First-principles data

1. clean Mo(110) surface, bis(ethylbenzene)molybdenum adsorbed on a full inhibitor layer of butanal (bound by butanal → C4H7O* + ½ H2; 5.9 per nm²), 1.54 nm² slab cell, gas phase at 10 Pa: transition-state theory on r2SCAN+rVV10 (remark: not checked against measurements; with estimated vibrations) log10 of the fractional coverage of physisorbed or chemisorbed intact molecules in equilibrium with the gas at 250 °C, not counting reactions -9.0